Relaxed structures from a DFT study of the reaction AsH2C(CH3)3(g) → AsHC(CH3)3* + H* (dissociative adsorption; AsHC(CH3)3 goes to the In atom and H to the P atom) at two bonded surface atoms (bare In and bare P) on clean InP(111)A-2×2

They can include metastable forms and reference structures, such as a clean host or a free molecule. Learned potentials proposed many of the starting structures, and made any amorphous part.

A slab (AsC4H20In45P48), relaxed in r2SCAN+rVV10 with the first 33 atoms held:
118
Lattice="14.4172 0 0 7.2086 12.4857 0 0 0 30" pbc="T T F"
H 7.209 0 6
H 3.604 2.081 6
H 10.813 2.081 6
H 14.417 4.162 6
H 3.604 6.243 6
H 10.813 6.243 6
H 7.209 8.324 6
H 10.813 10.405 6
H 18.022 10.405 6
P 0 0 7.43
P 7.209 0 7.43
P 3.604 2.081 7.43
P 10.813 2.081 7.43
P 7.209 4.162 7.43
P 14.417 4.162 7.43
P 3.604 6.243 7.43
P 10.813 6.243 7.43
P 7.209 8.324 7.43
P 14.417 8.324 7.43
P 10.813 10.405 7.43
P 18.022 10.405 7.43
In 2.403 0 8.28
In 9.611 0 8.28
In 6.007 2.081 8.28
In 13.216 2.081 8.28
In 2.403 4.162 8.28
In 9.611 4.162 8.28
In 6.007 6.243 8.28
In 13.216 6.243 8.28
In 9.611 8.324 8.28
In 16.82 8.324 8.28
In 6.007 10.405 8.28
In 13.216 10.405 8.28
P 2.46 0.001 10.833
P 9.611 0.001 10.799
P 5.978 2.031 10.835
P 13.187 2.131 10.834
P 2.403 4.161 10.8
P 9.669 4.163 10.834
P 13.187 6.193 10.836
P 5.978 6.292 10.836
P 9.611 8.325 10.799
P 16.88 8.321 10.832
P 5.977 10.355 10.836
P 13.187 10.457 10.833
In 12.036 0.001 11.631
In 1.19 2.061 11.632
In 8.398 2.102 11.631
In 4.828 4.161 11.635
In 8.399 6.224 11.631
In 15.608 6.261 11.631
In 12.038 8.326 11.628
In 8.399 10.425 11.63
In 15.61 10.382 11.625
In 4.804 0.001 11.813
In 12.014 4.161 11.814
In 4.806 8.323 11.815
P 12.004 0.002 14.189
P 1.216 2.091 14.186
P 8.412 2.071 14.187
P 4.794 4.159 14.192
P 15.626 6.231 14.188
P 8.415 6.25 14.186
P 12.006 8.329 14.184
P 8.415 10.397 14.187
P 15.625 10.417 14.176
P 4.799 0 14.336
P 12.013 4.161 14.34
P 19.222 8.325 14.341
In 0.003 0.006 15.003
In 7.206 4.159 15.013
In 14.423 8.327 14.999
In 7.242 -0.001 15.125
In 10.786 2.041 15.132
In 14.463 4.157 15.128
In 3.585 6.203 15.135
In 10.793 6.287 15.123
In 7.254 8.324 15.129
In 10.79 10.368 15.134
In 17.995 10.446 15.13
In 3.591 2.117 15.155
P 0.003 0.005 17.608
P 7.219 4.175 17.605
P 14.423 8.326 17.604
P 10.661 1.842 17.724
P 3.457 2.342 17.721
P 14.723 4.164 17.716
P 3.463 5.989 17.725
P 10.676 6.525 17.711
P 7.516 8.334 17.716
P 10.663 10.148 17.722
P 17.874 10.671 17.72
P 14.722 12.472 17.68
In 2.591 0.007 17.787
In 13.129 2.241 17.784
In 9.8 4.191 17.77
In 13.135 6.089 17.775
In 5.928 6.406 17.786
In 17.007 8.329 17.784
In 5.92 10.253 17.78
In 13.128 10.562 17.774
In 5.935 1.932 17.959
H 8.917 2.913 20.3
H 8.655 0.417 20.363
As 6.117 1.998 20.835
C 8.457 0.478 21.435
C 8.731 2.968 21.375
H 5.306 0.949 21.563
H 5.525 3.18 21.569
H 8.297 3.944 21.607
H 15.025 12.124 21.716
C 7.839 1.817 21.83
H 9.699 2.9 21.882
H 9.411 0.359 21.959
C 7.583 1.883 23.329
H 7.124 2.828 23.623
H 6.939 1.068 23.664
H 8.537 1.794 23.861

A slab (AsC4H20In45P48), relaxed in r2SCAN+rVV10 with the first 33 atoms held:
118
Lattice="14.4172 0 0 7.2086 12.4857 0 0 0 30" pbc="T T F"
H 7.209 0 6
H 3.604 2.081 6
H 10.813 2.081 6
H 14.417 4.162 6
H 3.604 6.243 6
H 10.813 6.243 6
H 7.209 8.324 6
H 10.813 10.405 6
H 18.022 10.405 6
P 0 0 7.43
P 7.209 0 7.43
P 3.604 2.081 7.43
P 10.813 2.081 7.43
P 7.209 4.162 7.43
P 14.417 4.162 7.43
P 3.604 6.243 7.43
P 10.813 6.243 7.43
P 7.209 8.324 7.43
P 14.417 8.324 7.43
P 10.813 10.405 7.43
P 18.022 10.405 7.43
In 2.403 0 8.28
In 9.611 0 8.28
In 6.007 2.081 8.28
In 13.216 2.081 8.28
In 2.403 4.162 8.28
In 9.611 4.162 8.28
In 6.007 6.243 8.28
In 13.216 6.243 8.28
In 9.611 8.324 8.28
In 16.82 8.324 8.28
In 6.007 10.405 8.28
In 13.216 10.405 8.28
P 2.462 0.001 10.834
P 9.611 0 10.799
P 5.979 2.03 10.835
P 13.187 2.132 10.834
P 2.404 4.161 10.799
P 9.67 4.161 10.836
P 13.185 6.193 10.835
P 5.98 6.292 10.834
P 9.611 8.324 10.8
P 16.879 8.322 10.833
P 5.978 10.357 10.835
P 13.188 10.455 10.833
In 12.036 0.002 11.631
In 1.189 2.061 11.63
In 8.398 2.1 11.634
In 4.83 4.161 11.632
In 8.4 6.222 11.632
In 15.606 6.261 11.628
In 12.037 8.325 11.629
In 8.399 10.426 11.629
In 15.609 10.383 11.628
In 4.807 -0.001 11.816
In 12.015 4.161 11.816
In 4.808 8.324 11.81
P 12.002 0.003 14.188
P 1.214 2.09 14.183
P 8.413 2.068 14.191
P 4.795 4.16 14.188
P 8.416 6.247 14.188
P 15.622 6.232 14.184
P 12.003 8.326 14.186
P 8.416 10.397 14.187
P 15.623 10.417 14.18
P 12.018 4.161 14.342
P 4.809 8.326 14.335
P 12.017 12.483 14.339
In 14.418 0.005 15.002
In 7.206 4.156 15.015
In 14.42 8.327 14.999
In 7.249 -0.001 15.145
In 10.787 2.044 15.137
In 3.591 2.114 15.14
In 14.467 4.156 15.133
In 3.582 6.206 15.119
In 10.793 6.282 15.128
In 7.258 8.323 15.127
In 10.791 10.368 15.134
In 17.997 10.443 15.124
P 14.415 0.005 17.608
P 7.208 4.17 17.608
P 14.416 8.324 17.604
P 10.657 1.835 17.727
P 3.457 2.334 17.703
P 14.724 4.161 17.724
P 17.876 5.999 17.704
P 10.671 6.514 17.715
P 7.516 8.333 17.716
P 10.661 10.146 17.722
P 17.874 10.673 17.713
P 14.73 12.47 17.707
In 2.584 0.003 17.783
In 13.122 2.242 17.787
In 9.787 4.179 17.785
In 13.131 6.084 17.78
In 5.925 6.41 17.774
In 16.999 8.335 17.776
In 5.918 10.251 17.777
In 13.127 10.564 17.781
In 5.93 1.919 17.963
H 4.556 4.609 20.092
H 3.135 2.653 20.701
As 6.075 2.119 20.83
C 4.921 4.69 21.118
H 5.935 5.101 21.102
H 7.41 2.566 21.378
H 4.277 5.407 21.639
H 5.962 0.885 21.697
C 3.458 2.755 21.739
C 4.864 3.343 21.833
H 3.395 1.78 22.228
H 2.753 3.426 22.24
C 5.314 3.467 23.283
H 6.317 3.89 23.36
H 5.308 2.502 23.793
H 4.627 4.133 23.817

A slab (AsC4H20In45P48), relaxed in r2SCAN+rVV10 with the first 33 atoms held:
118
Lattice="14.4172 0 0 7.2086 12.4857 0 0 0 30" pbc="T T F"
H 7.209 0 6
H 3.604 2.081 6
H 10.813 2.081 6
H 14.417 4.162 6
H 3.604 6.243 6
H 10.813 6.243 6
H 7.209 8.324 6
H 10.813 10.405 6
H 18.022 10.405 6
P 0 0 7.43
P 7.209 0 7.43
P 3.604 2.081 7.43
P 10.813 2.081 7.43
P 7.209 4.162 7.43
P 14.417 4.162 7.43
P 3.604 6.243 7.43
P 10.813 6.243 7.43
P 7.209 8.324 7.43
P 14.417 8.324 7.43
P 10.813 10.405 7.43
P 18.022 10.405 7.43
In 2.403 0 8.28
In 9.611 0 8.28
In 6.007 2.081 8.28
In 13.216 2.081 8.28
In 2.403 4.162 8.28
In 9.611 4.162 8.28
In 6.007 6.243 8.28
In 13.216 6.243 8.28
In 9.611 8.324 8.28
In 16.82 8.324 8.28
In 6.007 10.405 8.28
In 13.216 10.405 8.28
P 2.461 0 10.835
P 9.612 0.001 10.799
P 5.979 2.031 10.835
P 13.186 2.132 10.834
P 2.402 4.163 10.799
P 9.67 4.162 10.835
P 13.186 6.193 10.834
P 5.98 6.293 10.835
P 9.612 8.323 10.799
P 16.879 8.325 10.835
P 5.979 10.353 10.833
P 13.188 10.455 10.834
In 1.189 2.061 11.628
In 8.399 2.101 11.633
In 4.828 4.162 11.629
In 8.4 6.223 11.634
In 15.606 6.264 11.628
In 12.038 8.324 11.631
In 8.399 10.423 11.631
In 15.608 10.387 11.631
In 19.247 12.484 11.628
In 4.807 0 11.814
In 12.014 4.162 11.817
In 4.807 8.323 11.814
P 12.001 0.004 14.181
P 1.206 2.089 14.184
P 8.419 2.074 14.19
P 4.795 4.162 14.183
P 15.623 6.236 14.184
P 8.42 6.252 14.19
P 11.999 8.317 14.184
P 8.417 10.393 14.188
P 15.624 10.418 14.189
P 4.808 0 14.339
P 12.017 4.164 14.339
P 4.807 8.325 14.339
In 7.21 4.163 15.007
In 14.412 8.327 15.001
In 21.622 12.483 14.999
In 7.255 0.005 15.136
In 3.581 2.12 15.126
In 10.794 2.051 15.141
In 14.464 4.163 15.13
In 3.581 6.204 15.127
In 7.255 8.32 15.134
In 10.795 10.362 15.128
In 18.002 10.448 15.129
In 10.791 6.273 15.151
P 7.19 4.163 17.597
P 14.415 8.329 17.606
P 7.207 12.483 17.605
P 7.5 0.011 17.727
P 10.672 1.813 17.704
P 3.44 2.34 17.713
P 14.72 4.164 17.718
P 17.858 5.983 17.713
P 10.668 6.501 17.715
P 7.501 8.319 17.724
P 10.66 10.142 17.716
P 17.868 10.667 17.717
In 5.902 1.931 17.783
In 13.128 2.236 17.77
In 13.123 6.089 17.775
In 5.904 6.395 17.784
In 16.998 8.326 17.777
In 20.33 10.246 17.783
In 13.122 10.565 17.784
In 9.79 12.481 17.776
In 9.77 4.155 17.954
H 12.453 4.262 20.339
H 11.467 1.942 20.722
As 9.488 4.154 20.813
C 12.242 4.528 21.378
H 12.05 5.603 21.424
H 8.452 3.295 21.502
H 9.072 5.458 21.452
C 11.338 2.221 21.771
C 11.076 3.715 21.936
H 13.146 4.322 21.96
H 10.521 1.62 22.177
H 12.252 1.951 22.309
C 10.817 4.065 23.395
H 10.638 5.134 23.527
H 9.96 3.521 23.794
H 11.694 3.795 23.994
